First-principles data

crystal; space group; theory; density [g/cm^3]; energy relative to competing phases [meV/atom]; cohesive energy per atom [eV atom⁻¹]; measured
BaS3; P-421m; r²SCAN; 3.85; -28; 4.01; density = 3.94 g/cm³ (single crystal, X-ray density, X-ray diffraction)